When a Zn atom (bonded to 4 O; 3.81 Å from the defect) at an O vacancy holding one H (charge -1; as H on metal; the missing O was bonded to 1 In, 1 Ga and 1 Zn; nearest metals In at 1.5 Å, Ga at 1.6 Å, Ga at 2.6 Å, Ga at 3.5 Å and Ga at 3.6 Å) in InGaZnO₄ in the amorphous phase is calculated with HSE06 on r²SCAN geometries (remark: such values missed their lab check; a learned potential made the glass; the structure isn't a minimum in HSE06; metals trap two of the electrons, and in HSE06 such forms are almost never as stable as charge +1), the C_Q(⁶⁷Zn) is -29.5 MHz.